- Sn5S4Se in Immm, +1% biaxial strain in the (001) plane: DFT (PBE) maximum distance from Se to its first-shell neighbors 3.012 Å, ε_⊥ (normal to the (001) plane) -0.713 %
- trigonal CdCr2O6Si in P-3m1, #164: DFT (PBEsol) atomic volume 11 Å3/atom
- tetragonal Cs2LiInBr6 (cesium lithium indium bromide) in P4/mmm, #123: MACE-MPA-0 (machine-learned potential) bulk modulus K 14 GPa
- orthorhombic Ge2NbO6Zr in Pmm2, #25: MACE-MPA-0 (machine-learned potential) ΔE_f -2.2 eV/atom